Computed values

Formula  Symmetry  System  Theory  Remark  Result
Mg18Ni8ZnGaSb8Te12  Pm  (001) surface  DFT-r2SCAN  on the second side of (001), nearest to Ni and Zn  r²SCAN barrier height Eb for dissociative chemisorption of gaseous H₂ 0.01 eV
Ga1 Pb2 Ta4  I4/mmm, no. 139  (001) surface plane  DFT-r2SCAN  on (001), next to Ta  r²SCAN barrier height Eb for dissociative chemisorption of gaseous H₂ 1.26 eV; ETS for H₂ dissociation in r2SCAN 1.26 eV; r2SCAN dissociative adsorption energy of H₂ (adjacent fragments) 0.81 eV
B1 Cd1 Hf1  R-3m, no. 166  (0001) surface plane  DFT-r2SCAN  on (0001), next to Cd  r²SCAN barrier height Eb for dissociative chemisorption of gaseous H₂ 1.02 eV; ETS for H₂ dissociation in r2SCAN 1.02 eV; r2SCAN dissociative adsorption energy of H₂ (adjacent fragments) -0.02 eV
potassium stannate  Pnma, no. 62  (010) surface plane  DFT-r2SCAN  on (010), next to K and O  r²SCAN barrier height Eb for dissociative chemisorption of gaseous H₂ 0.17 eV; r2SCAN E_act for H₂_ads dissociation 0.29 eV; ETS for H₂ dissociation in r2SCAN 0.17 eV; r2SCAN dissociative adsorption energy of H₂ (adjacent fragments) 0.04 eV
Bi3 C2 Tl1 Zr4  R-3m, no. 166  (0001) surface plane  DFT-r2SCAN  on (0001), next to Bi and Tl  r²SCAN barrier height Eb for dissociative chemisorption of gaseous H₂ 1.55 eV; ETS for H₂ dissociation in r2SCAN 1.55 eV; r2SCAN dissociative adsorption energy of H₂ (adjacent fragments) 1.29 eV
Hg3 Nb4 Re4 Ti4  I4/mmm, no. 139  (001) surface plane  DFT-r2SCAN  on (001), nearest to Hg  r²SCAN barrier height Eb for dissociative chemisorption of gaseous H₂ 1.39 eV; ETS for H₂ dissociation in r2SCAN 1.39 eV
In1 Pt1  P6₃/mmc, no. 194  (10-10) surface plane  DFT-r2SCAN  on (10−10), nearest to Pt  r²SCAN barrier height Eb for dissociative chemisorption of gaseous H₂ 0.38 eV; ETS for H₂ dissociation in r2SCAN 0.38 eV; r2SCAN dissociative adsorption energy of H₂ (adjacent fragments) 0.09 eV
Li1 Pd2 Sc1 Te2  I-42d, no. 122  (101) surface plane  DFT-r2SCAN  on (101), with the saddle 0.08 eV below the gas  r²SCAN barrier height Eb for dissociative chemisorption of gaseous H₂ 0 eV